DFT results

Compound; Space group; Theory; Volume per atom [Å³ per atom]
scandium tellurate; P2₁2₁2₁; r2SCAN meta-GGA; 11.9